Task: estimate the WC result for hcp Mg (under an applied pressure of 2 GPa) (remark: doubtful).
Answer: density of states within about 0.2 eV of the Fermi level 0.359 states/eV per atom